Calculated properties

Hg2(SH)SCl (P2_1/m, monoclinic) | HSE06+D3 | formation energy: -0.34 eV/atom
TlIn3(OH)8F4 (P-1, triclinic) | HSE06+D3 | formation energy: -1.51 eV/atom
rhodium platinum germanide RhPt5Ge2 (P2/m, monoclinic) | r2SCAN meta-GGA | formation energy: -0.33 eV/atom
thortveitite-type Mn2P2O7 (C2/m) | r2SCAN+U | formation energy: -2.46 eV/atom
Ba20AgW6ReO42 (R-3, rhombohedral) | r2SCANh | formation energy: -2.81 eV/atom
ordered LiBiTe0.5Se1.5 (R-3m, rhombohedral) | r2SCAN+rVV10 | formation energy: -0.75 eV/atom
ordered Zr1.5Ti1.5W2Te1.5Se6.5S2 (P3, trigonal) | r2SCAN meta-GGA | formation energy: -1.09 eV/atom
Cd4(NO3)F7 (C2/m, monoclinic) | HSE06+D3 | formation energy: -1.74 eV/atom
La6Nb5SiO24 (P-1, triclinic) | r2SCAN meta-GGA | formation energy: -3.34 eV/atom
LiRhAl2 intermetallic (Cmcm, orthorhombic) | r2SCAN meta-GGA | formation energy: -0.69 eV/atom
TiNbFe2CoSi (Cmc21) | r2SCAN meta-GGA | formation energy: -0.41 eV/atom
tantalum cobalt beryllium silicide Ta3Co4Be7Si (Fm-3m, cubic) | r2SCAN meta-GGA | formation energy: -0.34 eV/atom
NaLi3TiTeSe3 (P2_1, monoclinic) | r2SCAN+rVV10 | formation energy: -1.25 eV/atom
ordered Cs0.5Na0.5AlTeS (C2/c, monoclinic) | r2SCAN+rVV10 | formation energy: -1.15 eV/atom
cesium palladium carbide Cs9Pd5C5 (R-3, rhombohedral) | r2SCAN meta-GGA | formation energy: 0.06 eV/atom
scandium copper zinc nitride Sc3CuZn2N (Fd-3m, cubic) | r2SCAN meta-GGA | formation energy: -0.87 eV/atom